Q: What does optB86b-vdW give for triclinic Li2ReBr4Cl2 in P-1 (remark: not the ground state; doubtful: it includes the strain energy of another functional's geometry)?
A: The formation energy referenced to the R-3 phases of Li2ReCl6 and Li2ReBr6 is 3.635 meV per atom.